First-principles data

r2SCAN run on Ca3Pt6Si2 [Im-3m] finished: 5d-projected electron count per Pt site in the occupied bands = 9.1, occupied Pt 5d band center relative to the Fermi level = -3.72 eV, 3p-projected electron count per Si site in the occupied bands = 3.0, occupied Si 3p band center relative to the Fermi level = -4.63 eV
r2SCAN+rVV10 run on RbY6C2Br12 [P-1] finished: 4p-projected electron count per Rb site in the occupied bands = 6.0, VBM-referenced center of mass of the occupied Rb 4p partial DOS = -12.43 eV, 4d-projected electron count per Y site in the occupied bands = 1.9, 2p-projected electron count per C site in the occupied bands = 3.2, 4p-projected electron count per Br site in the occupied bands = 5.4, VBM-referenced center of mass of the occupied Br 4p partial DOS = -4.37 eV
r2SCAN run on CaAg6F12 [P-1] finished: 4d-projected electron count per Ag site in the occupied bands = 9.5, VBM-referenced center of mass of the occupied Ag 4d partial DOS = -2.16 eV, 2p-projected electron count per F site in the occupied bands = 5.7, VBM-referenced center of mass of the occupied F 2p partial DOS = -3.72 eV
r2SCAN run on Ta2Ru3Sn [Pmmm] finished: 5d-projected electron count per Ta site in the occupied bands = 3.7, occupied Ta 5d band center relative to the Fermi level = -3.51 eV, 4d-projected electron count per Ru site in the occupied bands = 7.4, occupied Ru 4d band center relative to the Fermi level = -3.17 eV, 5s-projected electron count per Sn site in the occupied bands = 1.2, occupied Sn 5s band center relative to the Fermi level = -9.19 eV
r2SCAN run on LaCeCu2O2S2 [P4mm] finished: 5d-projected electron count per La site in the occupied bands = 1.3, VBM-referenced center of mass of the occupied La 5d partial DOS = -5.22 eV, 4f-projected electron count per La site in the occupied bands = 0.2, VBM-referenced center of mass of the occupied La 4f partial DOS = -4.21 eV, 5d-projected electron count per Ce site in the occupied bands = 1.3, VBM-referenced center of mass of the occupied Ce 5d partial DOS = -5.22 eV
r2SCAN+rVV10 run on K3Bi3NpS8 [R-3m] finished: 3p-projected electron count per K site in the occupied bands = 6.0, VBM-referenced center of mass of the occupied K 3p partial DOS = -13.44 eV, 6s-projected electron count per Bi site in the occupied bands = 2.0, VBM-referenced center of mass of the occupied Bi 6s partial DOS = -9.87 eV, 6p-projected electron count per Bi site in the occupied bands = 2.1, 6d-projected electron count per Np site in the occupied bands = 2.3
r2SCAN run on CoPd3Pt4 [I4/mmm] finished: 3d-projected electron count per Co site in the occupied bands = 7.5, occupied Co 3d band center relative to the Fermi level = -2.82 eV, 4d-projected electron count per Pd site in the occupied bands = 9.2, occupied Pd 4d band center relative to the Fermi level = -2.96 eV, 5d-projected electron count per Pt site in the occupied bands = 9.0, occupied Pt 5d band center relative to the Fermi level = -3.24 eV
r2SCAN+rVV10 run on CuPdS4 [P-1] finished: 3d-projected electron count per Cu site in the occupied bands = 9.6, occupied Cu 3d band center relative to the Fermi level = -2.95 eV, 4d-projected electron count per Pd site in the occupied bands = 8.9, occupied Pd 4d band center relative to the Fermi level = -3.40 eV, 3p-projected electron count per S site in the occupied bands = 4.3, occupied S 3p band center relative to the Fermi level = -4.63 eV
r2SCAN run on CuRuO(AsO4) [P-1] finished: 3d-projected electron count per Cu site in the occupied bands = 9.4, VBM-referenced center of mass of the occupied Cu 3d partial DOS = -2.13 eV, 4d-projected electron count per Ru site in the occupied bands = 6.2, VBM-referenced center of mass of the occupied Ru 4d partial DOS = -2.61 eV, 4s-projected electron count per As site in the occupied bands = 0.6, VBM-referenced center of mass of the occupied As 4s partial DOS = -11.06 eV
r2SCAN run on Ag3Mg4F12 [Im-3] finished: 4d-projected electron count per Ag site in the occupied bands = 9.7
r2SCAN run on NiPd6Cu5 [Cmmm] finished: 3d-projected electron count per Ni site in the occupied bands = 8.5, occupied Ni 3d band center relative to the Fermi level = -2.52 eV, 4d-projected electron count per Pd site in the occupied bands = 9.5, occupied Pd 4d band center relative to the Fermi level = -2.61 eV, 3d-projected electron count per Cu site in the occupied bands = 9.8, occupied Cu 3d band center relative to the Fermi level = -2.04 eV
r2SCAN+rVV10 run on ThIBr [P3m1] finished: 6d-projected electron count per Th site in the occupied bands = 2.8, 5f-projected electron count per Th site in the occupied bands = 0.5, VBM-referenced center of mass of the occupied Th 5f partial DOS = -1.93 eV, 5p-projected electron count per I site in the occupied bands = 5.0, VBM-referenced center of mass of the occupied I 5p partial DOS = -3.64 eV, 4p-projected electron count per Br site in the occupied bands = 5.2
r2SCAN+U run on CaMn2AsO4 [C2] finished: 3d-projected electron count per Mn site in the occupied bands = 5.2, VBM-referenced center of mass of the occupied Mn 3d partial DOS = -3.58 eV, 4s-projected electron count per As site in the occupied bands = 1.5, VBM-referenced center of mass of the occupied As 4s partial DOS = -9.46 eV, 4p-projected electron count per As site in the occupied bands = 2.3, VBM-referenced center of mass of the occupied As 4p partial DOS = -4.82 eV
r2SCAN run on KFeUS3 [Cmcm] finished: 3p-projected electron count per K site in the occupied bands = 6.0, occupied K 3p band center relative to the Fermi level = -14.71 eV, 3d-projected electron count per Fe site in the occupied bands = 6.5, occupied Fe 3d band center relative to the Fermi level = -2.85 eV, 6d-projected electron count per U site in the occupied bands = 2.6, 5f-projected electron count per U site in the occupied bands = 3.0
r2SCAN+rVV10 run on Rb4U3S10 [Cmmm] finished: 4p-projected electron count per Rb site in the occupied bands = 6.0, VBM-referenced center of mass of the occupied Rb 4p partial DOS = -10.13 eV, 6d-projected electron count per U site in the occupied bands = 2.8, 5f-projected electron count per U site in the occupied bands = 2.8, VBM-referenced center of mass of the occupied U 5f partial DOS = -1.24 eV, 3p-projected electron count per S site in the occupied bands = 4.5
r2SCAN+rVV10 run on Cs6Br5 [C2/m] finished: 5p-projected electron count per Cs site in the occupied bands = 6.0, VBM-referenced center of mass of the occupied Cs 5p partial DOS = -10.61 eV, 4p-projected electron count per Br site in the occupied bands = 5.8, VBM-referenced center of mass of the occupied Br 4p partial DOS = -4.59 eV